Calculated properties

According to r2SCAN on r2SCAN+rVV10 geometries, a surface Mo atom (bonded to H and 10 Mo; level with the adsorbate-free surface's top heavy atom; one of 6 alike) beside the adsorbed product of the step SiH2* → SiH* + H* (earlier: SiH4 dissociates at its bond to H, then the fragment gives H to the face) on bare Mo(110) (coverage 0.89 per nm²) (remark: the product may have lower forms) has a Bader charge of Mo (ground state) of 0.08 e, a Bader charge of Mo (with the core hole, counting its charge) of -0.36 e and a range of the initial-state Mo 3d5/2 shifts over the like atoms (highest less lowest) of 0.06 eV.
At the DFT (r2SCAN) level, Mo on Rh's site in Rh (Fm-3m) shows a Bader charge of Mo of 1.09 e, a magnetic moment of Mo of 0.0 μB, a relaxation volume of 1.5 Å³ and a shortest Mo-Rh distance of 2.67 Å.
According to DFT (r2SCAN), interstitial Mo in WC (P-6m2) has a Bader charge of Mo of 0.24 e, a magnetic moment of Mo of 0.0 μB, a relaxation volume of 19.2 Å³, a shortest Mo-C distance of 2.16 Å and a shortest Mo-W distance of 2.32 Å.
At the DFT (r2SCAN) level, Mo on Au's site at the top of the slip by 1/6[11-2] on (111) in Au (Fm-3m) shows a Bader charge of Mo (on the site nearest the fault plane) of 1.06 e, a distance from Mo to its nearest atom (on the site nearest the fault plane) of 2.839 Å, a Bader charge of Mo (far from the fault) of 1.07 e, a distance from Mo to its nearest atom (far from the fault) of 2.894 Å and a relaxation volume (far from the fault) of 0.0 Å³.
At the r2SCAN on r2SCAN+rVV10 geometries level, a Mo atom (in F6Mo; bonded to 6 F, and to O of the surface) of reacted MoF6 (turned into F6MoO (with O from the slab, on In and Zn)) on amorphous InGaZnO4 with 6.9 OH groups/nm² (θ = 0.86 nm⁻²) (remark: one small patch, and a learned potential made the glass; the surface is metastable, as it has a lower form; other products may be lower) shows a Bader charge of Mo (ground state) of 3.00 e.
According to DFT (r2SCAN), an extra Mo atom in amorphous Cu50Zr50 (relaxed from the largest voids, mean over sites) (remark: a learned potential made the glass) has a Bader charge of Mo (at the easiest hop's saddle) of -1.17 e, a Bader volume of Mo (at the easiest hop's saddle) of 23.1 Å³, a magnetic moment of Mo (at the easiest hop's saddle) of 0.0 μB and a distance from Mo to its nearest atom (at the easiest hop's saddle) of 2.49 Å.
According to r2SCAN on r2SCAN+rVV10 geometries, a Mo atom (bonded to O and 4 Cl) of gaseous tetrachlorooxomolybdenum (MoOCl4) (isolated-molecule calculation) has a Bader charge of Mo (ground state) of 2.35 e and a Bader charge of Mo (with the core hole, counting its charge) of 1.98 e.
At the r2SCAN+rVV10 level, an Mo atom adsorbed on divacancy-defective free-standing graphene (at its adsorption site) shows a Bader charge of Mo of 1.38 e, a Hirshfeld moment of Mo of 1.71 μB, a net spin moment of 2 μB and a shortest Mo-C distance of 2.08 Å.
At the r2SCAN on r2SCAN+rVV10 geometries level, a Mo atom (in ClMoO2; bonded to 2 O and Cl, and to 3 O of the surface) of the adsorbed product of the step O-H* + MoO2Cl2 → O-MoO2Cl* + HCl on monoclinic HfO2(001) hydroxylated to 7.6 bridged OH groups/nm² (θ = 0.95 nm⁻²) (remark: the product may have lower forms) shows a Bader charge of Mo (ground state) of 2.68 e.